Fe3Mn2Ni2 [I4mm] by DFT (PBEsol) (remark: doubtful) => electronic density of states near the Fermi level (within about 0.2 eV) 1.132 states/eV per atom, spin polarization around the Fermi energy -20.57 %, max. atomic spin moment ms 2.283 μ_B
CoCu2Sc [P4/mmm] by PBEsol+DMFT => theoretical bandgap 0.0 eV
As7GaIn6 [R3] by MACE-MPA-0 (machine-learned potential) => elastic constant C44 18.78 GPa, Voigt-Reuss-Hill Poisson ratio ν_VRH 0.321, empirically estimated Vickers hardness 3.276 GPa, longitudinal sound speed in the polycrystalline material 3.951 km/s, polycrystalline transverse sound velocity 2.028 km/s, Debye characteristic temperature from elastic data 220.5 K
Ba2Y2O4IBr [P4mm] by BEEF-vdW (remark: doubtful: it includes the strain energy of another functional's geometry) => formation enthalpy -2.9 eV per atom
Sc3HfCo4 [Pmmm], -0.75% biaxial strain in the (001) plane by DFT (PBEsol) => average volume per atom 15 A^3/atom
CaMnO2 [P4/mmm] by r2SCAN-L (remark: not the ground state) => formation enthalpy -2.4 eV per atom
Mo2O7Y2 pyrochlore, +2% biaxial strain in the (001) plane by HSE06 hybrid DFT => net spin moment 0.4 μB/atom
Co2TaTi [P2_1/m] by DFT (PBEsol) => average volume per atom 13 A^3/atom
Ce3FeSn [Pm-3m] by DFT (PBEsol) => electronic density of states near the Fermi level (within about 0.2 eV) 3.558 states/eV per atom, spin polarization around the Fermi energy 42.25 %, max. atomic spin moment ms 0.344 μ_B
Bi2SbTe3 [P-3m1], -1.5% uniaxial strain along [0001] by r2SCAN+D3(BJ) => elastic strain energy 0.651 meV atom⁻¹, applied uniaxial stress (σ > 0 for tension) -0.410 GPa
bismuth monotelluride [P6_3/mmc] by r2SCAN+D3(BJ) (remark: doubtful: it includes the strain energy of another functional's geometry) => ΔE relative to the B1 phase 56.27 meV atom⁻¹
CuTa [Pm-3m] by MACE-MPA-0 (machine-learned potential) (remark: without LO-TO splitting) => highest-frequency Γ mode without LO–TO splitting 171 cm⁻¹